## monoclinic HfO2 with a (-101) twin boundary
r2SCAN results
d_min(Hf-Hf): 3.29 angstrom
d_min(Hf-O): 2.04 angstrom
d_min(O-O): 2.50 angstrom

## hcp Hf (11-23)[1-100] symmetric tilt boundary
r2SCAN results
closest Hf-Hf approach: 2.82 angstrom